BaRhCu₂ [#166] by DFT (PBEsol) -> elastic modulus C13 19.22 GPa, elastic modulus C33 108.9 GPa, elastic modulus C44 8.83 GPa, intraband plasma frequency ω_p (isotropic average) 4.016 eV, ab-plane unscreened plasma frequency 4.586 eV, unscreened plasma frequency along c 2.516 eV
Mg₂ZnCdS₄ [#82] by DFT (PBEsol) -> elastic modulus C13 55.41 GPa, elastic modulus C33 79.31 GPa, elastic modulus C44 30.51 GPa, VRH Poisson's ratio 0.351, polycrystalline longitudinal elastic wave velocity v_l 5.229 km/s, transverse elastic wave velocity in the polycrystal 2.502 km/s
ScInN2 [R-3m] by DFT-LDA -> elastic modulus C13 111.4 GPa, elastic modulus C33 395.8 GPa, elastic modulus C44 110.2 GPa, VRH Poisson's ratio 0.247, polycrystalline longitudinal elastic wave velocity v_l 7.514 km/s, transverse elastic wave velocity in the polycrystal 4.354 km/s
Cs2PbCl2At2 [I4/mmm] by BEEF-vdW -> elastic modulus C13 4.16 GPa, elastic modulus C33 19.43 GPa, elastic modulus C44 2.32 GPa, VRH Poisson's ratio 0.305
Sc₂ZnIn [#123] by DFT (PBEsol) -> elastic modulus C13 68.04 GPa, elastic modulus C33 100.1 GPa, elastic modulus C44 73.85 GPa, VRH Poisson's ratio 0.274, polycrystalline longitudinal elastic wave velocity v_l 4.876 km/s, transverse elastic wave velocity in the polycrystal 2.720 km/s
Cs3RbS2 [P-4m2] by DFT-LDA -> elastic modulus C13 14.49 GPa, elastic modulus C33 33.65 GPa, elastic modulus C44 3.70 GPa, VRH Poisson's ratio 0.376, polycrystalline longitudinal elastic wave velocity v_l 2.720 km/s, transverse elastic wave velocity in the polycrystal 1.212 km/s
Zr₂WIn [#123] by hybrid DFT (HSE06) -> elastic modulus C13 98.46 GPa, elastic modulus C33 160.4 GPa, elastic modulus C44 46.82 GPa, VRH Poisson's ratio 0.323, polycrystalline longitudinal elastic wave velocity v_l 4.546 km/s, transverse elastic wave velocity in the polycrystal 2.326 km/s
Ba₃S₂Se [#164] by DFT-LDA -> elastic modulus C13 36.99 GPa, elastic modulus C33 71.54 GPa, elastic modulus C44 37.62 GPa, VRH Poisson's ratio 0.270, polycrystalline longitudinal elastic wave velocity v_l 4.179 km/s, transverse elastic wave velocity in the polycrystal 2.345 km/s
SrAg₆F₈ [#148] by DFT (r2SCAN) (remark: doubtful: it relaxed to a cell whose proportions differ from the given one's by over 8%) -> elastic modulus C13 59.39 GPa, elastic modulus C33 61.51 GPa, elastic modulus C44 17.35 GPa, VRH Poisson's ratio 0.448, polycrystalline longitudinal elastic wave velocity v_l 3.344 km/s, transverse elastic wave velocity in the polycrystal 1.025 km/s
Sc2Se3 [P-3m1] by rev-vdW-DF2 -> elastic modulus C13 13.27 GPa, elastic modulus C33 39.48 GPa, elastic modulus C44 3.95 GPa, VRH Poisson's ratio 0.311
Ga₆AlP₅As₂ [#160] by DFT (PBEsol) -> elastic modulus C13 38.57 GPa, elastic modulus C33 164.7 GPa, elastic modulus C44 43.24 GPa, VRH Poisson's ratio 0.246, theoretical Vickers hardness (H_v, empirical model) 7.402 GPa, polycrystalline longitudinal elastic wave velocity v_l 5.841 km/s
Mo₂SSe₂Te [#160] by rVV10 -> elastic modulus C13 17.59 GPa, elastic modulus C33 52.24 GPa, elastic modulus C44 15.79 GPa, VRH Poisson's ratio 0.240
Zn7S4Se3 [R3m] by DFT (PBEsol) -> elastic modulus C13 42.48 GPa, elastic modulus C33 135.7 GPa, elastic modulus C44 26.63 GPa, VRH Poisson's ratio 0.309, polycrystalline longitudinal elastic wave velocity v_l 4.899 km/s, transverse elastic wave velocity in the polycrystal 2.576 km/s
Ti2Au [I4/mmm] by hybrid DFT (HSE06) -> elastic modulus C13 134.0 GPa, elastic modulus C33 188.0 GPa, elastic modulus C44 111.9 GPa, VRH Poisson's ratio 0.304, polycrystalline longitudinal elastic wave velocity v_l 5.025 km/s, transverse elastic wave velocity in the polycrystal 2.664 km/s
SrAg₂Se₂ [#164] by hybrid DFT (HSE06) -> elastic modulus C13 33.03 GPa, elastic modulus C33 79.81 GPa, elastic modulus C44 17.50 GPa, VRH Poisson's ratio 0.314, polycrystalline longitudinal elastic wave velocity v_l 3.565 km/s, transverse elastic wave velocity in the polycrystal 1.855 km/s
MgY₂Ag [#123] by DFT (PBEsol) -> elastic modulus C13 40.56 GPa, elastic modulus C33 71.26 GPa, elastic modulus C44 35.55 GPa, VRH Poisson's ratio 0.284, polycrystalline longitudinal elastic wave velocity v_l 4.178 km/s, transverse elastic wave velocity in the polycrystal 2.295 km/s
LiBaBi [P63/mmc] by DFT (PBEsol) -> elastic modulus C13 19.16 GPa, elastic modulus C33 39.31 GPa, elastic modulus C44 25.99 GPa, VRH Poisson's ratio 0.193, polycrystalline longitudinal elastic wave velocity v_l 3.152 km/s, transverse elastic wave velocity in the polycrystal 1.944 km/s
HgMg₃S₂Te₂ [#156] by DFT (PBEsol) -> elastic modulus C13 30.83 GPa, elastic modulus C33 63.70 GPa, elastic modulus C44 11.74 GPa, VRH Poisson's ratio 0.357, polycrystalline longitudinal elastic wave velocity v_l 3.761 km/s, transverse elastic wave velocity in the polycrystal 1.772 km/s
NbTi₃ [#139] by DFT (PBEsol) -> elastic modulus C13 119.0 GPa, elastic modulus C33 176.7 GPa, elastic modulus C44 39.54 GPa, VRH Poisson's ratio 0.410
LaHf₂Zn [#123] by DFT (PBEsol) -> elastic modulus C13 69.45 GPa, elastic modulus C33 102.4 GPa, elastic modulus C44 55.52 GPa, intraband plasma frequency ω_p (isotropic average) 3.586 eV, ab-plane unscreened plasma frequency 3.876 eV, directionally averaged resistivity–mean free path product 17.44 10⁻¹⁶ Ω m²
Zn₃Se₂Te [#156] by PBEsol+U+D4 -> elastic modulus C13 37.58 GPa, elastic modulus C33 111.2 GPa, elastic modulus C44 22.96 GPa, VRH Poisson's ratio 0.311, polycrystalline longitudinal elastic wave velocity v_l 4.164 km/s, transverse elastic wave velocity in the polycrystal 2.180 km/s
Sr₂FeO₂Cl₂ [#139] by DFT (PBEsol) -> elastic modulus C13 32.94 GPa, elastic modulus C33 67.71 GPa, elastic modulus C44 28.07 GPa, largest single-site spin moment (m_max) 2.816 μB, VRH Poisson's ratio 0.262, polycrystalline longitudinal elastic wave velocity v_l 4.947 km/s
Cd4HgTe5 [I-4] by DFT (PBEsol) -> elastic modulus C13 35.84 GPa, elastic modulus C33 52.76 GPa, elastic modulus C44 19.97 GPa, VRH Poisson's ratio 0.347, polycrystalline longitudinal elastic wave velocity v_l 3.107 km/s, transverse elastic wave velocity in the polycrystal 1.505 km/s
MnPb₂ [#140] by DFT (PBEsol) (remark: not the ground state) -> elastic modulus C13 29.16 GPa, elastic modulus C33 86.56 GPa, elastic modulus C44 22.90 GPa, highest Γ-point phonon frequency of the simulation cell 164.2 cm^-1, largest single-site spin moment (m_max) 3.310 μB, VRH Poisson's ratio 0.256